DFT results

Compound	Symmetry	System	Functional	Remark	WF [eV]
SnTaTi	-	(001)-oriented slab, roughly 7 Å in thickness, outermost Sn sites occupied by Sb	HISS	-	3.6
Ti2Ta2Zn	Fmmm	(100) surface, 5.2 Å film	HSE06	-	3.7
SnTiZr	-	(001)-oriented slab, thickness ≈ 8 Å, indices referred to the ordered cell	MS-B86bl	doubtful	3.2
InIr$_2$Ca$_2$(100) surface	P4/mbm	13.7 Å thick	PBEsol	-	3.1
TiScSi	-	(001)-oriented slab, ≈7-Å-thick layer with the outermost Sc substituted by Zr, indices in the ordered crystal's lattice basis	r²SCAN	-	3.0
RhCa$_2$(101) surface	I4/mcm	9.2 Å thick	HSE06	-	2.8
Sc3CoAl3Sn2	P-62m	(10-10) surface, 6.0 Å film	HSE06	-	4.0
HfAg4Zn5	P4/mmm	(110) surface, 4.3 Å film	PBEsol	-	4.3